surface step MoF6* + SiI3* → MoF5* + SiFI3* on the silicon-terminated (110) face of Mo5Si3 by harmonic transition-state theory on rev-vdW-DF2 (remark: this method missed its lab check on barriers; the path may rise further; a much lower path may exist; only an estimate, as no saddle converged; further bonds break past the saddle) -> log10 k_fwd (s⁻¹ per site, unit coverages) at 200 °C 0.9, log10 k_fwd (s⁻¹ per site, unit coverages) at 300 °C 3.0, log10 k_fwd (s⁻¹ per site, unit coverages) at 400 °C 4.5, log10 of the site-normalized backward rate constant in s⁻¹ at unit coverages, 300 °C 2.4